Ba₂SrMoO₆ [#12] was studied in r2SCAN meta-GGA, where its C44 equals 24.0 GPa, its C55 equals 58.3 GPa, its C66 equals 20.9 GPa, its C15 equals 11.3 GPa, its C25 equals -15.4 GPa and its C35 equals -15.2 GPa. Within r2SCAN meta-GGA, Zr₃Pd₃ZnIn₂ [#38] is found to have a C11 of 169 GPa, a C12 of 99.8 GPa, a C13 of 107 GPa, a C22 of 211 GPa, a C23 of 101 GPa and a C33 of 215 GPa. C₁₂H₈B₂Br₂O₂ [#14] was studied in r²SCAN+rVV10, where its C44 equals 7.0 GPa, its C55 equals 13.0 GPa, its C66 equals 2.1 GPa, its C15 equals -3.4 GPa, its C25 equals 1.5 GPa and its C35 equals 1.6 GPa. Within r²SCAN+rVV10, Mg4MnTe4S [I-4] is found to have a C16 of 5.9 GPa. Cu₂HgO₄ [#88] was studied in r2SCAN meta-GGA, where its C11 equals 172 GPa, its C12 equals 104 GPa, its C13 equals 120 GPa, its C33 equals 292 GPa, its C44 equals 54.0 GPa and its C66 equals 29.8 GPa. Sc₆Ni₂Cu [#71] was studied in r2SCAN meta-GGA, where its C44 equals 20.5 GPa, its C55 equals 34.7 GPa and its C66 equals 25.9 GPa. Within r2SCAN meta-GGA, Sc₃HfZr [#12] is found to have a C11 of 114 GPa, a C12 of 40.5 GPa, a C13 of 56.4 GPa, a C22 of 142 GPa, a C23 of 19.8 GPa and a C33 of 125 GPa. C6H12CaMnO12 [C2/c] was studied in r²SCAN+U+rVV10, where its C46 equals 2.2 GPa. Within r2SCAN meta-GGA, ScMg₃Pd₁₂ [#123] is found to have a C11 of 178 GPa, a C12 of 129 GPa, a C13 of 133 GPa, a C33 of 174 GPa, a C44 of 71.8 GPa and a C66 of 70.2 GPa. LaMg₂ZnP₃ [#194] was studied in r2SCAN meta-GGA, where its C11 equals 138 GPa, its C12 equals 40.3 GPa, its C13 equals 33.2 GPa, its C33 equals 124 GPa and its C44 equals 28.3 GPa. Within r2SCAN meta-GGA, Ba2MgIn3Sn4 [P-4m2] is found to have a C11 of 54.3 GPa, a C12 of 43.4 GPa, a C13 of 27.3 GPa, a C33 of 62.6 GPa, a C44 of 20.4 GPa and a C66 of 9.5 GPa. Within r2SCAN meta-GGA, Zr2AgN [Cmcm] is found to have a C11 of 277 GPa, a C12 of 62.4 GPa, a C13 of 102 GPa, a C22 of 219 GPa, a C23 of 106 GPa and a C33 of 291 GPa. Within r2SCAN meta-GGA, RhIr [C2/m] is found to have a C44 of 223 GPa, a C55 of 201 GPa, a C66 of 173 GPa, a C15 of 13.2 GPa, a C25 of 32.6 GPa and a C35 of -46.5 GPa. BiScIn₂S₆ [#11] was studied in r²SCAN+rVV10, where its C44 equals 17.2 GPa, its C55 equals 17.5 GPa, its C66 equals 13.4 GPa, its C15 equals -4.3 GPa, its C25 equals 4.2 GPa and its C35 equals 7.4 GPa. La8Ag2Zn [C2/m] was studied in r2SCAN meta-GGA, where its C46 equals -0.6 GPa. Within r²SCAN+U, FeSn₃(PO₄)₆ [#146] is found to have a C11 of 99.4 GPa, a C12 of 17.9 GPa, a C13 of 38.9 GPa, a C33 of 74.2 GPa, a C44 of 47.8 GPa and a C14 of -8.5 GPa.